Computed values

| Crystal | Space group | Case | Theory | Remark | Result | measured |
|---|---|---|---|---|---|---|
| Ca2GaSbO6 | I4/m | - | r2SCAN | - | V/N 11 Å³ per atom | - |
| MoSiGe | P3_212 | (0001) plane strained biaxially by -0.75% | r2SCAN+D3(BJ)-ATM | - | strain-induced change in total energy 1.961 meV per atom; average in-plane stress (tensile positive) -3.037 GPa | - |
| Rb2KTeH | P4/mmm | - | mTASK | - | hole effective mass (harmonic mean over directions) 1.166 mₑ | - |
| MgHfGa2 | P4/mmm | - | r2SCAN | - | V/N 17 Å³ per atom | - |
| β-tin | - | uniaxially strained by -3% along [110] | r2SCAN | - | a 5.801 Å; c lattice constant 3.236 Å; density 7.245 g/cc; avg. NN distance rNN 3.011 Å; d_min(Sn–first shell) 3.011 Å; distance from Sn to its farthest first-shell neighbor 3.236 Å | unstrained Sn (tetragonal, I41/amd): a = 5.83, c = 3.18 Å (298 K); unstrained Sn (β (white, body-centred tetragonal), I41/amd): density = 7.29 g/cm³ |
| ordered LiSrP0.5As0.5 | P-6m2 | - | r2SCAN | - | density 3.553 g/cc; avg. NN distance rNN 2.786 Å; a 4.426 Å; c lattice constant 8.127 Å; average Sr-site bond length (12 nearest neighbors) 3.265 Å | - |
| Pb5S4Te | R-3m | - | PBEsol | - | formation energy -0.5 eV/atom | - |
| YGaCO | P6_3mc | - | HSE06 | - | theoretical band-gap energy 2.5 eV | - |
| HfCuPtPd | Pmmm | - | SevenNet-l3i5 (machine-learned potential) | - | formation energy -0.7 eV/atom | - |
| Mg2ScWO6 | R3 | - | PBEsol | - | C33 260.5 GPa; C44 83.38 GPa; VRH Poisson's ratio 0.293; longitudinal wave velocity of the polycrystalline aggregate 6.984 km/s; transverse wave speed cT in a polycrystalline solid 3.780 km/s; elastic Debye temperature θD 567.2 K | - |
| Co2Ni3Ag | P4/mmm | +1.5% biaxial strain in the (001) plane, other dimensions held | MGGAC | - | magnetic moment per atom 1.0 μB per atom | - |
| MoCu2 | I4/mmm | - | vdW-DF-C09 | - | lowest zone-centre optic mode frequency (negative when imaginary) 162.2 cm⁻¹ | - |
| Co2Pt2IrAl | P4mm | - | HSE06 | - | bulk modulus 193 GPa | - |
| CoGe2 | Cmce | +1.5% biaxial strain in the (001) plane | PBEsol | without LO-TO splitting | highest phonon wavenumber at q = 0 (without LO–TO splitting) 286 cm⁻¹ | - |
| 15R-zinc sulphide | - | (0001) plane strained biaxially by +3% | Stillinger-Weber (force field) | - | strain-induced change in total energy 10.56 meV per atom; average in-plane stress (tensile positive) 3.064 GPa | - |
| Zn3TeO2 | Cmc2_1 | - | r2SCAN | - | density 6.216 g/cc; avg. NN distance rNN 2.109 Å; a 10.85 Å; b 6.099 Å; c lattice constant 5.745 Å; average distance between O and its 4 nearest neighbours 2.010 Å | - |
| WC-type hafnium monosulfide | - | - | HSE06 | - | V/N 17 Å³ per atom | - |
| TiIr2 | Cmmm | - | SG4 | - | DOS near EF (about ±0.2 eV) 0.588 states/eV per atom | - |
| Ti2MoPd | Fm-3m | - | BEEF-vdW | - | DOS near EF (about ±0.2 eV) 0.495 states/eV per atom; Fermi-surface average of vF 3.557 10⁵ m/s | - |
| Fe2Mn2Al | R-3m | - | PBEsol | - | DOS near EF (about ±0.2 eV) 1.112 states/eV per atom; spin polarization near the Fermi level 45.54 %; GH 102.2 GPa; Hill Young's modulus EH 265.1 GPa; C11 414.3 GPa; C12 139.5 GPa | - |
| CaMgPtGe2 | I-4m2 | - | HSE06 | - | DOS near EF (about ±0.2 eV) 0.241 states/eV per atom; GH 47.87 GPa; Hill Young's modulus EH 120.9 GPa; C11 136.1 GPa; C12 43.14 GPa; C13 59.86 GPa | - |
| Mg2ZnPb3Se3Te3 | Cm | on the lattice of Mg2ZnCd3Se3Te3 | PET-MAD-S 1.6 (machine-learned potential) | without LO-TO splitting | highest phonon wavenumber at q = 0 (without LO–TO splitting) 186 cm⁻¹ | - |
| KLi2Cu3P2 | R-3m | - | PET-OMAD-S (machine-learned potential) | - | GH 23.00 GPa; Hill Young's modulus EH 58.39 GPa; C11 73.11 GPa; C12 37.09 GPa; C13 29.65 GPa; C33 50.73 GPa | - |
| BaCa2Al | P4/mmm | - | PBEsol | - | V/N 36 Å³ per atom | - |